Simulation summary

According to DFT (r2SCAN), a sheet of NbWTe2S2 (remark: doubtful: it includes the strain energy of another functional's geometry) has an E_mix (reference: NbWS4 and NbWTe4 sheets of the same type) of 7.935 meV/atom.